Sc<sub>2</sub>HfPd<sub>3</sub>Ge<sub>3</sub> (Amm2), neutral antisite Sc on the Pd sublattice (4-fold site), 36-atom cell, chemical potentials of the pure elements by r²SCAN+SOC (remark: doubtful: it includes the strain energy of another functional's geometry) => ΔE<sub>f</sub> 0.7 eV
Cu<sub>2</sub>Al<sub>2</sub>Se<sub>2</sub>TeS (P1) by HSE (remark: doubtful: it includes the strain energy of another functional's geometry) => mixing energy relative to CuAlSeTe and CuAlSeS in the Cc structure 17.14 meV per atom
MnAu<sub>4</sub>Ag (101) (P4/mmm), 9.4 Å thick film by r²SCAN+rVV10 (remark: not the ground state) => vacuum work function 4.8 eV
Sr<sub>2</sub>Bi<sub>2</sub>O<sub>5</sub> (Pnma), substitutional Ge on the Bi site (site 1 of 2), 1 out of 8 by HSE => calculated widest band gap in the vicinity of the Fermi level 1.347 eV, calculated energy gap between occupied and unoccupied states 1.347 eV, total magnetic moment per cell 1 μ_B, largest on-site spin moment 0.121 μ_B